Simulation summary

4H-carborundum, B–B complex (B_{C}–B_{C}), 4H polytype, charge +1, spin 1/2, on the quasi-cubic site of C and the quasi-cubic site of C, about C1 symmetry, nucleus: C with 4 Si at 1.88 to 1.90 Å, 2.97 Å from the atom with the most spin
functional: PBEsol on HSE06 geometries
remark: probably depends on the cell's size
¹³C Fermi contact term a: 11.9 MHz
dipolar part of the ¹³C hyperfine interaction, (A∥ − A_iso)/2: 9.16 MHz
atomic spin population (Voronoi partitioning): 0.087 electrons

cubic diamond (carbon), Cu at a substitutional site (Cu_{C}), charge 0, spin 3/2, about Td symmetry, nucleus: C with 4 C at 1.53 to 1.55 Å, 3.92 Å from the atom with the most spin, mean of 12 alike
functional: HSE06 hybrid DFT
¹³C Fermi contact term a: 9.03 MHz
dipolar part of the ¹³C hyperfine interaction, (A∥ − A_iso)/2: 1.51 MHz
atomic spin population (Voronoi partitioning): 0.032 electrons
local s-channel spin population (PAW-sphere projection): 0.004 electrons
p-orbital spin population in the atom's PAW sphere: 0.020 electrons

diamond cubic elemental silicon in Fd-3m, C at an interstitial site (C_{i}), charge +1, spin 1/2, about C2v symmetry, nucleus: C with 3 Si at 1.77 to 1.85 Å, part of the defect and with the most spin
functional: HSE06 hybrid DFT
¹³C Fermi contact term a: 59.9 MHz
dipolar part of the ¹³C hyperfine interaction, (A∥ − A_iso)/2: 50.5 MHz
atomic spin population (Voronoi partitioning): 0.569 electrons
local s-channel spin population (PAW-sphere projection): 0.018 electrons
p-orbital spin population in the atom's PAW sphere: 0.288 electrons